{"formula": "tetragonal Mg3ZnIn2", "sg": "P4/mmm, #123", "xc": "MACE-MPA-0 (machine-learned potential)", "volume [Å³/atom]": 21.7}
{"formula": "orthorhombic BaSnS3", "sg": "Pnma, #62", "xc": "r2SCAN", "volume [Å³/atom]": 24.9}
{"formula": "cubic RbKCl2", "sg": "Fm-3m, #225", "xc": "HSE06", "volume [Å³/atom]": 29.6}
{"formula": "tetragonal ZrTa5Ir2", "sg": "P-4m2, #115", "xc": "PBEsol", "volume [Å³/atom]": 17.1}